Simulation summary

[r2SCAN] amorphous In-Zn mixed oxide with a molar In-to-Zn ratio of 1:2, Zn atom (bonded to 4 O; 2.95 Å from the defect) at an O vacancy (charge +2; the missing O was bonded to 1 In and 3 Zn; nearest metals Zn at 2.3 Å, In at 2.4 Å, Zn at 2.8 Å, Zn at 2.9 Å and Zn at 3.0 Å) (remark: such values missed their lab check; a learned potential made the glass; the sign means little, as η is near 1): ⁶⁷Zn quadrupole coupling constant (C_Q) = 23.9 MHz, η_Q = 0.91
[LAK on r2SCAN geometries] amorphous Ga-Zn mixed oxide with a molar Ga-to-Zn ratio of 1:2, Zn atom (bonded to 3 O; to 4 O without the defect; 1.54 Å from the defect) at an O vacancy (charge 0; the missing O was bonded to 2 Ga and 2 Zn; nearest metals Ga at 1.5 Å, Zn at 1.5 Å, Ga at 1.9 Å, Zn at 2.9 Å and Ga at 3.5 Å) (remark: such values missed their lab check; a learned potential made the glass): ⁶⁷Zn quadrupole coupling constant (C_Q) = -11.3 MHz
[HSE06 on r2SCAN geometries] amorphous Ga-Zn mixed oxide with a molar Ga-to-Zn ratio of 2:1, Zn atom (bonded to 3 O and 1 H; to 4 O without the defect; 1.75 Å from the defect) at an O vacancy holding one H (charge -1; as H on metal; the missing O was bonded to 2 Ga and 1 Zn; nearest metals Ga at 1.6 Å, Zn at 1.8 Å, Ga at 3.1 Å, Zn at 3.4 Å and Ga at 3.5 Å) (remark: such values missed their lab check; a learned potential made the glass; metals trap two of the electrons): ⁶⁷Zn quadrupole coupling constant (C_Q) = 13.2 MHz
[LAK on r2SCAN geometries] amorphous In-Zn oxide (In:Zn = 1:5), Zn atom (bonded to 3 O; to 4 O without the defect; 1.71 Å from the defect) at an O vacancy with one H 2.7 Å away (charge -1; as H on metal; the missing O was bonded to 4 Zn; the metals nearest to the vacant site are Zn at 1.6 Å, Zn at 1.7 Å, Zn at 1.7 Å, Zn at 2.8 Å and Zn at 3.1 Å) (remark: such values missed their lab check; a learned potential made the glass; metals trap two of the electrons, and in HSE06 such forms are almost never as stable as charge +1): ⁶⁷Zn quadrupole coupling constant (C_Q) = 16.9 MHz
[HSE06 on r2SCAN geometries] amorphous Ga-Zn mixed oxide with a molar Ga-to-Zn ratio of 1:1, Zn atom (bonded to 4 O; 3.84 Å from the defect) at an O vacancy holding one H (charge +1; as H on metal; the missing O was bonded to 2 Ga and 1 Zn; nearest metals Ga at 1.8 Å, Ga at 2.7 Å, Zn at 3.0 Å, Zn at 3.5 Å and Ga at 3.6 Å) (remark: such values missed their lab check; a learned potential made the glass): ⁶⁷Zn quadrupole coupling constant (C_Q) = 19.6 MHz
[r2SCAN] amorphous In-Zn oxide (In:Zn = 1:3), Zn atom (bonded to 5 O; to 4 O without the defect; 3.71 Å from the defect) at an O vacancy with one H 3.0 Å away (charge -1; as H on metal; the missing O was bonded to 1 In and 3 Zn; the metals nearest to the vacant site are Zn at 1.4 Å, Zn at 1.5 Å, In at 2.1 Å, Zn at 2.5 Å and Zn at 3.2 Å) (remark: such values missed their lab check; a learned potential made the glass; it may ionize in a larger cell; metals trap two of the electrons, and in HSE06 such forms are almost never as stable as charge +1): ⁶⁷Zn quadrupole coupling constant (C_Q) = -18.1 MHz, η_Q = 0.73
[r2SCAN] non-crystalline In–Ga–Zn oxide with [In]:[Ga]:[Zn] = 1:3:6, Zn atom (bonded to 4 O; 2.62 Å from the defect) at interstitial H (charge +1; as a hydroxyl; nearest metals Ga at 2.4 Å, Zn at 2.6 Å, Zn at 2.6 Å, Ga at 2.8 Å and Zn at 3.1 Å) (remark: such values missed their lab check; a learned potential made the glass): ⁶⁷Zn quadrupole coupling constant (C_Q) = 16.2 MHz, η_Q = 0.48
[HSE06 on r2SCAN geometries] non-crystalline In–Ga–Zn oxide with [In]:[Ga]:[Zn] = 1:1:2, Zn atom (bonded to 3 O and 1 H; to 4 O without the defect; 1.89 Å from the defect) at an O vacancy with one H 3.4 Å away (charge -1; as H on metal; the missing O was bonded to 1 Ga and 3 Zn; the metals nearest to the vacant site are Zn at 1.5 Å, Ga at 1.6 Å, Zn at 2.8 Å, Zn at 3.3 Å and Zn at 3.4 Å) (remark: such values missed their lab check; a learned potential made the glass; metals trap two of the electrons, and in HSE06 such forms are almost never as stable as charge +1): ⁶⁷Zn quadrupole coupling constant (C_Q) = 29.7 MHz